{"formula": "Al7FeBi4O18", "sg": "P2", "xc": "r2SCAN+U", "formation energy [eV per atom]": -2.60}
{"formula": "C9H8OS", "sg": "P212121", "xc": "r2SCAN+rVV10", "formation energy [eV per atom]": 0.04}
{"formula": "Ni2Sr3Ge4", "sg": "C2/m", "xc": "DFT-r2SCAN", "formation energy [eV per atom]": -0.58}
{"formula": "RuPbLi2F8", "sg": "C2/m", "xc": "DFT-r2SCAN", "formation energy [eV per atom]": -2.50}
{"formula": "Mn2Ti6Hf", "sg": "C2/m", "xc": "DFT-r2SCAN", "formation energy [eV per atom]": -0.05}
{"formula": "Al2Sr4TlO9", "sg": "I4/mmm", "xc": "DFT-r2SCAN", "formation energy [eV per atom]": -2.72}
{"formula": "PtLa2BaTe5", "sg": "P4/mbm", "xc": "r2SCAN+rVV10", "formation energy [eV per atom]": -1.50}
{"formula": "La2Ni9Ge", "sg": "Cmmm", "xc": "DFT-r2SCAN", "formation energy [eV per atom]": -0.33}